DFT results

Calculations on an O atom (neighbours Ga at 1.87 Å (which has 4 O), In at 2.16 Å (5 O), Zn at 2.26 Å (5 O), In at 2.34 Å (5 O); 2.39 Å from the defect) at an O vacancy (charge +2; the missing O was bonded to 3 In and 1 Zn; nearest metals Zn at 1.7 Å, In at 2.2 Å, In at 2.3 Å, Ga at 3.1 Å and Ga at 3.3 Å) in amorphous-phase InGaZnO4 with DFT-r2SCAN (remark: such values missed their lab check; a learned potential made the glass; includes a lasting rearrangement of the glass) yield a quadrupole coupling C_Q of ¹⁷O of -3.30 MHz and a field-gradient asymmetry η of 0.39.